| Formula | Space group | Theory | G [GPa] | Young modulus [GPa] | Transverse contraction ratio | Density [g cm⁻³] | Hydrostatic bulk modulus [GPa] | Universal anisotropy |
|---|---|---|---|---|---|---|---|---|
| triclinic C₁₄H₁₀N₄ | P1̄ | r2SCAN+rVV10 | 7.6 | 19.9 | 0.32 | 1.49 | 13.9 | 8.4 |